DFT results

r2SCAN predicts that Cs3SrZn2F9 [P-3m1, No. 164] has a mean Bader basin volume (Cs) of 30.1 Å³, a mean Bader basin volume (Sr) of 16.1 Å³, a mean Bader basin volume (Zn) of 8.9 Å³ and a mean Bader basin volume (F) of 14.1 Å³. r2SCAN predicts that YCoGa5 [P4/mmm, No. 123] has a plasma frequency of 4.79 eV, a rms Fermi velocity of 7.57 ×10⁵ m/s, a resistivity times mean free path of 16.7 ×10⁻¹⁶ Ω m², a lowest plasma frequency of 3.65 eV, a highest plasma frequency of 5.27 eV and a resistivity times mean free path along best axis of 14.0 ×10⁻¹⁶ Ω m².